DFT results

ZrAuZn2 [P4/mmm] by DFT-LDA -> density of states within about 0.2 eV of the Fermi level 0.761 states/eV per atom, mean Fermi velocity 4.545 10⁵ m/s
Y3InN [#221] by WC -> density of states within about 0.2 eV of the Fermi level 0.380 states/eV per atom
Zr4N3O [#65] by TM -> density of states within about 0.2 eV of the Fermi level 0.376 states/eV per atom
V2In [#139] by r2SCAN meta-GGA -> density of states within about 0.2 eV of the Fermi level 0.636 states/eV per atom, mean Fermi velocity 3.799 10⁵ m/s, shear modulus (Hill average) 91.66 GPa, Young's modulus (Hill average) 227.0 GPa, elastic constant C11 248.7 GPa, elastic constant C12 114.5 GPa
Mn2CSb [P63/mmc], on the lattice of Nb2CSb by DFT (PBEsol) -> density of states within about 0.2 eV of the Fermi level 0.459 states/eV per atom, spin polarisation near the Fermi level -12.81 %, largest spin moment on one atom 2.420 μB
Y2PtPd [#225] by optB88-vdW -> density of states within about 0.2 eV of the Fermi level 0.584 states/eV per atom, mean Fermi velocity 6.483 10⁵ m/s
MgAg2 [#15] by DFT-LDA -> density of states within about 0.2 eV of the Fermi level 0.263 states/eV per atom
VNbP2 [#164] by HSE06 hybrid DFT -> density of states within about 0.2 eV of the Fermi level 0.369 states/eV per atom, mean Fermi velocity 3.245 10⁵ m/s